Simulation summary

According to r2SCAN+rVV10, F-43m BN(100) on Pnma CsPbBr3(010) has a work of separation of 0.55 J m-2, a shortest interatomic distance across the interface of 2.13 angstrom and an interface dipole potential of -0.03 eV.
According to r2SCAN+rVV10, MoP2(111) grown on Mg2Si(111) (remark: this method failed a lab check: work of separation) has a work of separation of 1.43 J m-2.
At the r2SCAN+rVV10 level, SrMg2Sb2(0001) grown on Y2SiO5(11-1) shows a work of separation of 1.14 J m-2, a shortest interatomic distance across the interface of 1.97 angstrom and an interface dipole potential of 1.56 eV.
At the r2SCAN+rVV10 level, the Pb(111)/TaB(101) interface shows a work of separation of 1.88 J m-2, a work of adhesion (capped at twice the metal surface energy) of 0.93 J m-2, an angle of contact of 0 ° and an interfacial distance of 2.11 angstrom.
At the r2SCAN+rVV10 level, CuBSe2(101) grown on AlP(110) shows a work of separation of 1.26 J m-2, a shortest interatomic distance across the interface of 2.16 angstrom and an interface dipole potential of -0.15 eV.
At the r2SCAN+rVV10 level, BaTe(100) grown on HfSe3(001) shows a work of separation of 0.31 J m-2, a shortest interatomic distance across the interface of 3.64 angstrom and an interface dipole potential of -0.18 eV.
According to r2SCAN+rVV10, PdCoO2(0001) grown on β-W(111) has a work of separation of 6.30 J m-2, a shortest interatomic distance across the interface of 2.52 angstrom and a contact potential difference of 0.35 eV.
At the r2SCAN+rVV10 level, I-42m Cu2HgSiTe4(001) on I4/mmm Ba2PbO4(001) shows a work of separation of 0.75 J m-2, a shortest interatomic distance across the interface of 1.89 angstrom and an interface dipole potential of 1.76 eV.
At the r2SCAN+rVV10 level, Pm-3n Cr3Si(110) on F-43m ScNiBi(110) (remark: this method failed a lab check: work of separation) shows a work of separation of 3.23 J m-2.
At the r2SCAN+rVV10 level, Cu(110) grown on Bi12SiO20(110) (remark: this method failed a lab check: work of separation) shows a work of separation of 1.08 J m-2.
According to r2SCAN+rVV10, the Nb(110)/ε-TaN-type TaN(10−11) interface (remark: this method failed its lab check) has a work of separation of 4.08 J m-2, a work of adhesion (capped at twice the metal surface energy) of 4.08 J m-2 and an angle of contact of 50 °.
At the r2SCAN+rVV10 level, LiCoO2(10-14) grown on Ca3WO6(001) shows a work of separation of 1.59 J m-2, a shortest interatomic distance across the interface of 1.92 angstrom and an interface dipole potential of 0.47 eV.
According to r2SCAN+rVV10, Pnma Ni3B(010) on R-3m Ge4As2Te7(0001) (remark: this method failed a lab check: work of separation) has a work of separation of 2.79 J m-2.
According to r2SCAN+rVV10, I-42d CuAlS2(110) on P-4m2 InGaSb2(100) [zincblende (110)] has a work of separation of 0.32 J m-2, a shortest interatomic distance across the interface of 2.63 angstrom and an interface dipole potential of 0.73 eV.
According to r2SCAN+rVV10, Cr(110) on WO2(100) (tugarinovite structure) has a work of separation of 2.84 J m-2, a work of adhesion (capped at twice the metal surface energy) of 2.84 J m-2, an angle of contact of 95 ° and an interfacial distance of 1.47 angstrom.
According to r2SCAN+rVV10, AlInAs2(100) [zincblende (110)] grown on Bi2Sn2O7(110) has a work of separation of 0.90 J m-2, a shortest interatomic distance across the interface of 1.75 angstrom and an interface dipole potential of -0.03 eV.